| formula | space group | functional | remark | maximum local moment m_max [Bohr magnetons] | Js [T] | modulus of the electron spin polarization P(EF) [%] | energy of the lowest non-ferromagnetic order relative to the ferromagnetic state [meV per magnetic atom] |
|---|---|---|---|---|---|---|---|
| AlCo₆La₁₂ | Im-3 | r²SCAN | the magnetic order is undecided | 0.99 | 0.02 | 8 | -17 |